Calculated properties

Calculations on Y3Ru2Cd in P4/mmm, no. 123 with DFT (PBEsol) yield a density of states within about 0.2 eV of the Fermi level of 0.652 states/eV per atom, a shear modulus (Hill average) of 34.91 GPa, a Young's modulus (Hill average) of 92.52 GPa, an elastic constant C11 of 160.5 GPa, an elastic constant C12 of 64.44 GPa and an elastic constant C13 of 62.81 GPa.